Computed values

Task: estimate the LC-ωPBE-D3(BJ)/SMD//B3LYP-D4 result for the breaking of the Si-N bond in a cluster model of SiCN, Si(CH₃)(OH)₂-NHSiH₃, by H₃PO₄ with H₃O⁺ participation in the aqueous phase (3 further explicit waters, etchant at 1 mol/L, its parts already together, associative path) (remark: this method missed its lab check; ωB97M-V's Si-N barriers are far below those from measured etch rates).
Answer: ΔG‡ at 25 °C (maximum rise in G from the reactants or any prior minimum) 40.6 kJ mol⁻¹ and log10(k_Eyring/s⁻¹) per bond at 25 °C with 1 mol/L pre-associated etchant 5.7

Task: estimate the HSE result for Si on Y's site next to Si on Y's site in cubic Y2O3 [Ia-3] (in its lowest form at each charge) (remark: not checked against measurements).
Answer: relaxation volume at charge +2, Fermi level at the top of the valence band -25.2 Å³, charge-state +2 relaxation volume, Fermi level pinned to the conduction band edge -15.9 Å³, min. slope of formation energy vs. (001) biaxial tensile strain across orientational variants of the defect, q = +2, EF = VBM 107 meV/%, (dE_f/dε_∥)_max over orientations, (001) biaxial strain, tension positive, q = +2, EF = E_VBM 338 meV/%, strain sensitivity of the defect formation energy under [110] uniaxial tensile stress, signed minimum over orientations (q = +2, Fermi level at VBM) -18 meV/% and strain coefficient of the formation energy (tension positive) for uniaxial loading along [110] with free lateral relaxation, most positive over orientations, charge +2, Fermi level at EV 156 meV/%

Q: What does GGA-PBEsol give for a single Hf adatom on Rh(110) (remark: the adatom is metastable, as it's lower once it enters or rearranges the surface)?
A: The nearest-neighbour distance to Rh at the preferred adsorption site is 2.51 Å, the adsorption height at the most stable site, measured from the clean surface's topmost atom is 1.27 Å, the QTAIM (Bader) charge at the minimum-energy site is 1.31 e and the magnitude of the Hirshfeld atomic spin population N↑ − N↓ of the adatom at the minimum-energy site is 0.00 μB.

Q: What does DD-PBE0 on HSE06 geometries give for aluminum incorporated on the gallium sublattice neighboring magnesium incorporated on the gallium sublattice in monoclinic Ga₂O₃ (charge +1, spin 1, on the Ga site with 6 O at a mean 2.00 Å and the Ga site with 6 O at a mean 2.00 Å, about C1 symmetry)?
A: The combined contribution of all aluminum atoms to the net spin magnetisation is -0.01 electrons, the combined contribution of all gallium atoms to the net spin magnetisation is -0.02 electrons, the combined contribution of all magnesium atoms to the net spin magnetisation is -0.01 electrons and the combined contribution of all oxygen atoms to the net spin magnetisation is 2.04 electrons.

Q: What does HSE06+D3(BJ)//r²SCAN+rVV10 give for Pd adatom on clean wz-ZnO(101̄0), single-adatom limit (unreacted with the surface) (remark: the same calculation in r2SCAN+rVV10 missed its lab check)?
A: The adatom adsorption energy vs. free atom, sign chosen so that positive means bound is 1.76 eV.

Q: What does r²SCAN-D4//ωB97X-D3(BJ) give for the gas-phase protolysis B(CH3)3 + CH3C(O)OH → B(CH3)2(OC(CH3)(O)) + CH4?
A: The ΔHr(T = 298 K) is -111.0 kJ mol⁻¹.

Q: What does r²SCAN ΔSCF give for an O atom (neighbours In at 2.11 Å (which has 6 O), In at 2.11 Å (5 O), In at 2.15 Å (6 O); 2.52 Å from the defect) at an O vacancy holding one H (charge -1; as H on metal; the missing O was bonded to 2 In and 2 Zn; nearest metals Zn at 1.8 Å, Zn at 2.0 Å, In at 2.1 Å, In at 2.6 Å and Zn at 3.8 Å) in glassy InGaZnO₄ (remark: not checked against measurements; a learned potential made the glass; it may ionize in a larger cell; metals trap two of the electrons, and in HSE06 such forms are almost never as stable as charge +1; without the cell's charged background, about 0.2 eV higher per unit of positive charge)?
A: The oxygen 1s core-level binding energy minus its mean value in the film without defects is -0.98 eV.

Task: estimate the GGA-PBEsol result for the band of the Si-O stretch of O bonded to Mo and Si (mixed with the Mo-O stretch of O bonded to Mo and Si; one mode per cell) at the reacting site before the step O-H* + O-MoO2Cl* → (O)2MoO2* + HCl (earlier: MoO2Cl2 binds at O-H and loses Cl as HCl) on Si(100)-(2×1), with one OH and one H on each dimer, and every OH on the same side of the row (1.2 nm² cell) (remark: another conformer than in r2SCAN+rVV10).
Answer: harmonic normal-mode frequency 494 cm^-1

Q: What does RPBE//r²SCAN+rVV10 give for the etch step (*N)2(*NH)SiCl + HF(g) + H2O(g) → (*N)2(*NH)SiF + HCl(g) + H2O(g) (HF replacing Cl, with H2O as the proton's relay) on β-Si3N4(0001) with 6.0 NH2 and 6.0 NH per nm² (1.50 nm² cell) (remark: not checked against measurements)?
A: The total binding energy of the two coadsorbed reactants relative to the free molecules and surface (negative if bound) is -0.62 eV.

Task: estimate the r²SCAN-D4/SMD//B3LYP-D4 result for Si–C bond cleavage by H₃PO₄ in the low-k organosilicate cluster model Si(OH)₂F-CH₃ in aqueous solution (3 further explicit waters, etchant at 1 mol/L, associative path) (remark: this method missed its lab check).
Answer: ΔG‡ at 25 °C (maximum rise in G from the reactants or any prior minimum) 148.3 kJ mol⁻¹ and log10 of the Eyring rate constant per bond (s⁻¹) at 25 °C and 1 M etchant -13.2

Task: estimate the r²SCAN result for germanium incorporated on the vanadium sublattice in vanadium nitride (VN) [P6̄m2] (rich limits set by the pure elements or spontaneous vacancies, ignoring other compounds) (remark: not checked against measurements).
Answer: heat of solution of bulk germanium at the V-rich limit 5.88 eV and heat of solution of bulk germanium at the N-rich limit 3.17 eV

Q: What does r²SCAN give for Pca2₁ ZrO₂ with Sr on 3.12% and Nb on 6.25% of the cation sites (stress-free, one quasi-random Zr29Nb2SrO64 cell, uniform polarization reversal through the tetragonal structure) (remark: not checked against measurements)?
A: The activation barrier for ferroelectric switching is 32.7 meV per formula unit, the total energy change on polarization reversal with the dopant configuration frozen is -5.4 meV per formula unit and the spontaneous polarisation along c, taken as half the switched charge is 51.1 μC/cm².